Relaxed structures from a DFT study of N on P's site next to Si on Ga's site in GaP (F-43m)

They can include metastable forms, forms that only their symmetry keeps from distorting, and reference structures, such as a clean host or a free molecule. Many lattices were held, and may come from another functional. Learned potentials proposed many of the starting structures, and made any amorphous part.

A supercell with the defect (107 Ga, 1 N, 107 P and 1 Si atoms, net moment 1 μB), relaxed in HSE06:
216
Lattice="0 0 16.3558 0 16.3559 0 -16.3559 0 0" pbc="T T T"
Ga -13.662 2.692 0.003
Ga -8.17 2.72 0.005
Ga -2.705 2.692 0.007
Ga -10.911 5.444 0.006
Ga -5.446 5.444 0.005
Ga 0 5.45 0.001
Ga -13.635 8.185 0.002
Ga -8.17 8.184 0.006
Ga -2.722 8.183 0.004
Ga -10.911 10.908 0.003
Ga -5.418 10.936 0.003
Ga -0.005 10.929 0.001
Ga -13.655 13.635 0.001
Ga -8.176 13.63 0.001
Ga -5.418 16.335 0.007
Ga -10.908 16.352 0.004
Ga -2.58 13.813 0.182
Ga -0.182 16.21 0.181
P -3.962 1.236 1.426
P -15.042 1.306 1.351
P -9.541 1.36 1.362
P -12.286 4.07 1.36
P -6.778 4.051 1.369
P -1.362 4.081 1.363
P -14.996 6.815 1.363
P -9.537 6.811 1.366
P -4.086 6.815 1.363
P -1.363 9.55 1.362
P -12.293 9.567 1.368
P -6.796 9.56 1.36
P -15.075 12.35 1.375
P -9.54 12.27 1.364
P -4.031 12.317 1.351
P -12.276 14.993 1.362
P -6.808 14.992 1.362
N -1.465 15.094 1.476
Si -2.517 16.147 2.543
Ga -0.188 13.818 2.592
Ga -13.64 0.003 2.725
Ga -10.908 2.723 2.723
Ga -5.397 2.671 2.737
Ga -0.007 2.693 2.707
Ga -13.643 5.439 2.723
Ga -8.161 5.435 2.723
Ga -2.721 5.452 2.721
Ga -10.914 8.188 2.722
Ga -5.449 8.182 2.724
Ga -0.004 8.183 2.721
Ga -8.165 10.916 2.724
Ga -2.729 10.914 2.725
Ga -13.68 10.955 2.718
Ga -10.909 13.634 2.721
Ga -5.42 13.637 2.707
Ga -8.178 16.35 2.721
P -1.423 1.247 3.976
P -1.357 12.316 4.033
P -15.042 14.987 4.033
P -3.974 15.053 3.977
P -12.271 1.361 4.086
P -6.807 1.353 4.081
P -15.014 4.066 4.084
P -9.539 4.084 4.085
P -4.079 4.08 4.082
P -12.275 6.811 4.083
P -6.81 6.813 4.085
P -1.362 6.815 4.086
P -9.537 9.548 4.083
P -4.087 9.545 4.086
P -14.999 9.551 4.081
P -12.276 12.273 4.082
P -6.793 12.288 4.085
P -9.541 14.993 4.086
Ga -5.405 0.005 5.407
Ga -13.634 2.723 5.449
Ga -8.173 2.722 5.449
Ga -2.731 2.679 5.407
Ga -5.449 5.448 5.449
Ga -0.005 5.446 5.448
Ga -10.905 5.452 5.448
Ga -13.635 8.183 5.446
Ga -8.178 8.179 5.448
Ga -2.724 8.181 5.448
Ga -10.908 10.909 5.446
Ga -5.449 10.907 5.449
Ga -0.003 10.937 5.419
Ga -13.663 13.632 5.418
Ga -8.172 13.634 5.448
Ga -2.71 13.637 5.425
Ga -0.007 16.34 5.425
Ga -10.908 16.354 5.448
P -15.013 1.36 6.796
P -9.538 1.358 6.811
P -4.081 1.355 6.808
P -12.27 4.087 6.812
P -6.812 4.086 6.813
P -1.367 4.059 6.786
P -14.998 6.815 6.81
P -9.541 6.815 6.813
P -4.085 6.812 6.811
P -12.269 9.543 6.811
P -6.813 9.543 6.813
P -1.361 9.56 6.795
P -14.998 12.272 6.807
P -9.541 12.272 6.81
P -4.086 12.287 6.795
P -12.287 14.991 6.795
P -6.786 14.998 6.785
P -1.362 14.992 6.81
Ga -10.905 2.722 8.177
Ga -5.448 2.722 8.175
Ga -0.005 2.723 8.173
Ga -2.721 5.438 8.165
Ga -13.634 5.452 8.178
Ga -8.177 5.451 8.177
Ga -10.905 8.179 8.176
Ga -5.448 8.178 8.177
Ga -0.005 8.186 8.17
Ga -13.633 10.907 8.174
Ga -8.178 10.908 8.177
Ga -2.724 10.916 8.166
Ga -10.912 13.634 8.17
Ga -5.449 13.634 8.174
Ga 0 13.63 8.178
Ga -13.641 16.354 8.166
Ga -8.164 16.351 8.165
Ga -2.721 16.351 8.179
P -12.273 1.358 9.537
P -6.812 1.358 9.539
P -1.362 1.36 9.541
P -14.997 4.085 9.54
P -9.54 4.086 9.541
P -4.085 4.085 9.539
P -12.269 6.815 9.541
P -6.813 6.815 9.541
P -1.364 6.813 9.538
P -14.997 9.544 9.54
P -9.541 9.542 9.541
P -4.084 9.547 9.537
P -12.271 12.271 9.541
P -6.811 12.271 9.541
P -1.364 12.27 9.541
P -14.996 14.994 9.54
P -9.539 14.994 9.538
P -4.086 14.992 9.541
Ga -13.634 2.72 10.908
Ga -8.177 2.722 10.906
Ga -2.724 2.723 10.908
Ga -0.004 5.445 10.912
Ga -10.905 5.451 10.905
Ga -5.448 5.451 10.906
Ga -13.633 8.178 10.905
Ga -8.176 8.179 10.905
Ga -2.72 8.186 10.914
Ga -10.905 10.907 10.905
Ga -5.446 10.908 10.908
Ga -0.003 10.908 10.911
Ga -13.634 13.632 10.91
Ga -8.171 13.634 10.912
Ga -2.722 13.633 10.909
Ga -10.912 16.35 10.913
Ga -5.449 16.353 10.908
Ga -0.003 16.352 10.909
P -14.997 1.355 12.276
P -9.536 1.357 12.275
P -4.086 1.36 12.271
P -12.268 4.086 12.269
P -6.812 4.086 12.271
P -1.359 4.07 12.285
P -14.997 6.816 12.271
P -9.54 6.815 12.269
P -4.083 6.81 12.275
P -12.269 9.543 12.269
P -6.812 9.542 12.269
P -1.369 9.563 12.289
P -15 12.274 12.277
P -9.541 12.271 12.271
P -4.082 12.271 12.276
P -12.289 14.999 12.289
P -6.796 14.989 12.285
P -1.362 14.992 12.276
Ga -2.727 0.001 13.641
Ga -10.907 2.72 13.635
Ga -5.448 2.722 13.634
Ga -13.633 5.448 13.634
Ga -2.722 5.438 13.643
Ga -8.177 5.451 13.634
Ga -10.905 8.178 13.633
Ga -5.445 8.182 13.635
Ga -0.003 8.185 13.634
Ga -13.633 10.907 13.633
Ga -8.174 10.907 13.634
Ga -10.911 13.633 13.634
Ga -8.164 16.352 13.642
Ga 0 2.693 13.661
Ga -2.717 10.949 13.676
Ga -5.418 13.631 13.662
Ga -0.002 13.632 13.654
Ga -13.674 16.347 13.675
P -1.351 1.307 15.039
P -12.276 1.356 14.999
P -6.792 1.357 15.014
P -14.997 4.081 14.998
P -9.539 4.084 14.999
P -4.083 4.065 15.014
P -12.27 6.815 14.998
P -6.81 6.813 14.999
P -1.363 6.815 14.996
P -9.541 9.543 14.998
P -4.082 9.55 14.998
P -15 9.552 15
P -12.278 12.274 15
P -6.807 12.271 14.998
P -9.54 14.994 14.996
P -4.032 14.982 15.039
P -1.377 12.342 15.066
P -15.067 15.008 15.065
